Simulation summary

## Hf4IrPt3 in Pmm2
r2SCAN results
average net Bader charge per Hf atom: 1.83 e
average net Bader charge per Ir atom: -1.88 e
average net Bader charge per Pt atom: -1.81 e

## Co₃La₈ in R3̄
r2SCAN results
average net Bader charge per La atom: 0.66 e
average net Bader charge per Co atom: -1.75 e

## Zn₂Pt₉Mg in P4/mmm
r2SCAN results
average net Bader charge per Mg atom: 1.67 e
average net Bader charge per Pt atom: -0.36 e
average net Bader charge per Zn atom: 0.81 e

## AuLa₃N in Pnma
r²SCAN+rVV10 results
average net Bader charge per La atom: 1.35 e
average net Bader charge per Au atom: -2.21 e
average net Bader charge per N atom: -1.83 e

## GaZr₅Sb₂ in I4/mcm
r2SCAN results
average net Bader charge per Zr atom: 1.00 e
average net Bader charge per Ga atom: -1.51 e
average net Bader charge per Sb atom: -1.73 e

## Pd₃MnLa₂Sb₄ in P4̄m2
r2SCAN results
average net Bader charge per La atom: 1.61 e
average net Bader charge per Mn atom: 0.62 e
average net Bader charge per Pd atom: -0.76 e
average net Bader charge per Sb atom: -0.39 e

## Co₅B₁₆ in Pmma
r2SCAN results
average net Bader charge per Co atom: 0.36 e
average net Bader charge per B atom: -0.11 e

## TaScO₄ in Pnc2
r2SCAN results
average net Bader charge per Sc atom: 2.15 e
average net Bader charge per Ta atom: 3.03 e
average net Bader charge per O atom: -1.30 e

## Bi₄Cu₃Sc₃ in I4̄3d
r2SCAN results
average net Bader charge per Sc atom: 1.55 e
average net Bader charge per Cu atom: -0.59 e
average net Bader charge per Bi atom: -0.72 e

## Be₁₅Cu₂Hf₂ in R3̄m
r2SCAN results
average net Bader charge per Hf atom: 1.43 e
average net Bader charge per Cu atom: -2.14 e

## Y2PdGe6 in Amm2
r2SCAN results
average net Bader charge per Y atom: 1.68 e
average net Bader charge per Pd atom: -0.98 e
average net Bader charge per Ge atom: -0.40 e

## Zn₅La₆Si in Cmmm
r2SCAN results
average net Bader charge per La atom: 1.17 e
average net Bader charge per Zn atom: -1.05 e
average net Bader charge per Si atom: -1.77 e

## Rh₆RuMg in P4/mmm
r2SCAN results
average net Bader charge per Mg atom: 1.61 e
average net Bader charge per Ru atom: 0.27 e
average net Bader charge per Rh atom: -0.31 e

## Al₂Cu₂IrNiTi₂ in P4̄m2
r2SCAN results
average net Bader charge per Ti atom: 1.43 e
average net Bader charge per Ni atom: -1.70 e
average net Bader charge per Ir atom: -2.79 e
average net Bader charge per Cu atom: -0.81 e
average net Bader charge per Al atom: 1.63 e

## Mo₂TiS₄ in C2/m
r2SCAN results
average net Bader charge per Ti atom: 1.53 e
average net Bader charge per Mo atom: 1.21 e
average net Bader charge per S atom: -0.99 e

## beta-LaSc₃B₄O₁₂
r2SCAN results
average net Bader charge per La atom: 2.23 e
average net Bader charge per Sc atom: 2.19 e
average net Bader charge per B atom: 2.41 e
average net Bader charge per O atom: -1.54 e

## Nb₂Tl₅S₄Cl₉ in Immm
r²SCAN+rVV10 results
average net Bader charge per Tl atom: 0.76 e
average net Bader charge per Nb atom: 1.89 e
average net Bader charge per S atom: -0.38 e
average net Bader charge per Cl atom: -0.67 e

## Cu₆Sr₂As₃ in P6̄2m
r2SCAN results
average net Bader charge per Sr atom: 1.44 e
average net Bader charge per Cu atom: 0.04 e
average net Bader charge per As atom: -1.05 e

## Ag₂LaCa in P4/mmm
r2SCAN results
average net Bader charge per Ca atom: 1.34 e
average net Bader charge per La atom: 1.30 e
average net Bader charge per Ag atom: -1.32 e

## Cs2NaRhH6 in P-3m1
r2SCAN results
average net Bader charge per Cs atom: 0.80 e
average net Bader charge per Na atom: 0.82 e
average net Bader charge per Rh atom: 0.14 e
average net Bader charge per H atom: -0.43 e

## Zr₅HfC₅ in C2/m
r2SCAN results
average net Bader charge per Hf atom: 2.04 e
average net Bader charge per Zr atom: 1.70 e
average net Bader charge per C atom: -2.11 e

## GaCu₂Ca₆ in Immm
r2SCAN results
average net Bader charge per Ca atom: 1.17 e
average net Bader charge per Cu atom: -1.74 e
average net Bader charge per Ga atom: -2.59 e

## PtZr₂Ge₂ in P4/mbm
r2SCAN results
average net Bader charge per Zr atom: 1.49 e
average net Bader charge per Pt atom: -1.37 e
average net Bader charge per Ge atom: -0.80 e

## ZnPd₉Mg₂ in P4/mmm
r2SCAN results
average net Bader charge per Mg atom: 1.62 e
average net Bader charge per Pd atom: -0.43 e
average net Bader charge per Zn atom: 0.58 e